First-principles data

Compound, Symmetry, Method, Electronic density of states near the Fermi level (within about 0.4 eV) [states/eV per atom]
BrNNb, P-3m1, PBE+D3(BJ), 0.576